Calculations on Rh3AsP (I212121) ((100) plane strained biaxially by +0.8%) with r²SCAN yield an average DOS within approximately ±0.2 eV of the Fermi level of 0.474 states/eV per atom, an elastic strain energy of 1.851 meV per atom and a mean in-plane normal stress in the tension-positive convention of 2.517 GPa.
Calculations on ordered Ca2NCl0.5I0.5 (R-3m) with r²SCAN+D4 yield a computed minimum direct band gap of 2.758 eV.
With DD-RSH-CAM, we obtain for HfSnPtSe6 (Cm) a computed minimum direct band gap of 1.675 eV.
Calculations on La4SnSe3 (I4/mmm) with PET-OMat-S (machine-learned potential) yield a cell volume per atom of 30.4 Å^3/atom.
With rVV10, we obtain for 3R-TaS2 (R3m) a lowest optical-branch frequency at the BZ center (negative for an imaginary mode) of 215.2 cm⁻¹.
Calculations on MgScAg4 (F-43m) with r²SCAN yield an E_form of -0.11 eV/atom.
With GGA-PBEsol, we obtain for Ca2MgO3 (Immm) (at 3 GPa) (remark: without LO-TO splitting) a highest optical phonon frequency at Γ of 479 cm⁻¹.
With r²SCAN, we obtain for RbCrF6 (R-3) ((0001) plane strained biaxially by -3.6%) a unit-cell edge length a of 7.189 Å, a lattice constant c of 7.569 Å, a density ρ of 3.698 g/cm³, a ⟨dNN⟩ of 1.898 Å, a shortest bond length from F to its first coordination sphere of 1.766 Å and a longest F bond length in the first coordination shell of 1.766 Å.
With HSE06+D3(BJ), we obtain for AsF4 (P1) (at 6 GPa) a computed minimum direct band gap of 7.124 eV.
With rVV10, we obtain for ordered GeSe0.25S0.75 (Pm) (remark: doubtful) an electron effective mass of 0.35 m_0.
Calculations on Rh2Ni3 (Immm) with HSE03 (remark: doubtful: the cell isn't fully relaxed) yield a computed VBM–CBM gap of 0.00 eV.
Calculations on MoV2TaC4 (R3m) with GGA-PBEsol yield a cell volume per atom of 9.7 Å^3/atom.